First-principles data

When an orthorhombic antimony selenide (100)/orthorhombic bismuth sulfide (100) junction is calculated with r2SCAN+rVV10 with HSE06 band edges, the valence offset (film less substrate) is 0.498 eV and the conduction offset (film less substrate) is 0.213 eV. We ran r2SCAN+rVV10 with HSE06 band edges on Fm-3m BaF2(111) on Pmc21 AlGaN2(100) [wurtzite (11-20)] and found that its valence offset (film less substrate) is -4.58 eV and its conduction offset (film less substrate) is -0.132 eV. We ran r2SCAN+rVV10 with HSE06 band edges on a monoclinic HZO(001) [ferroelectric hafnia (100)]/cubic xenon(111) junction and found that its valence offset (film less substrate) is -0.644 eV and its conduction offset (film less substrate) is -1.89 eV. We ran r2SCAN+rVV10 with HSE06 band edges on Fm-3m MgO(100) on Fd-3m CoAl2O4(100) and found that its valence offset (film less substrate) is -0.0145 eV and its conduction offset (film less substrate) is 1.59 eV. When a cubic lithium chloride (100)/orthorhombic CsS(010) junction, coincidence cell 3 is calculated with r2SCAN+rVV10 with HSE06 band edges, the valence offset (film less substrate) is -3.32 eV and the conduction offset (film less substrate) is 1.87 eV. When Fm-3m NaCl(100) on I-4 ZnAl2Se4(001), fit 2 is calculated with r2SCAN+rVV10 with HSE06 band edges, the valence offset (film less substrate) is -3.81 eV and the conduction offset (film less substrate) is -0.352 eV. When Ia-3 In2O3(110) on F-43m SiC(110) is calculated with r2SCAN+rVV10 with HSE06 band edges, the valence offset (film less substrate) is -1.87 eV and the conduction offset (film less substrate) is -1.49 eV. We ran r2SCAN+rVV10 with HSE06 band edges on Fm-3m PbF2(110) on Amm2 BaTiO3(010) and found that its valence offset (film less substrate) is -0.391 eV and its conduction offset (film less substrate) is 1.52 eV.